Computed values

UNa2Br6 (P-3m1, No. 164) | r²SCAN+U | 1D u_rms(Na) at 298 K 0.198 Å | 1D u_rms(U) at 298 K 0.137 Å | 1D u_rms(Br) at 298 K 0.185 Å